Crystal; Space group; Method; Remark; Magnetization M [μB per atom]
USbN; P4/nmm; r2SCAN+rVV10; the magnetic order is undecided; 0.00
PbMn2O6C; R-3; r2SCAN+rVV10; -; 0.00
MoV3C4; Pm-3m; DFT-PBE; -; 0.00
Ca2Sr8O9; R-3m; DFT-r2SCAN; -; 0.00
TiLa2N3H; Immm; DFT-r2SCAN; -; 0.00
Sc3O3(AsO4); R3m; DFT-r2SCAN; -; 0.00
Hg5Cd2Se2I10; Amm2; DFT-PBE; -; 0.00
V3Mn2; P4/nmm; DFT-r2SCAN; -; 0.00
Be2Ir; I4/mmm; DFT-r2SCAN; -; 0.00
Pt3Rb4Sb2; P-3m1; r2SCAN+rVV10; -; 0.00
LiBF4 (lithium fluoroborate); P1; PBE0; -; 0.00
ScZn3; P63/mmc; DFT-r2SCAN; -; 0.00
PdBrCl; C2/m; r2SCAN+rVV10; -; 0.00
Be3H4F2; P1; PBE0; -; 0.00
CsCuCrF6; P41; DFT-r2SCAN; the magnetic order is undecided; 0.00
Na2FeTeO6; R3; r2SCAN+U; -; 0.20
NaCN (sodium cyanide); Imm2; DFT-r2SCAN; -; 0.00
CsCuCdTe2; I-4m2; DFT-r2SCAN; -; 0.00
TlI7; P4/mbm; r2SCAN+rVV10; -; 0.00
ZrNiF6; R-3; r2SCAN+rVV10; -; 0.00
ZnNiZrMg; F-43m; r2SCAN+rVV10; -; 0.00
CsSrPS4; P21/m; DFT-PBE; -; 0.00
Fe5O8; C2/m; r2SCAN+U; -; 0.31
TlKCs2Cl6; Fm-3m; r2SCAN+rVV10; -; 0.00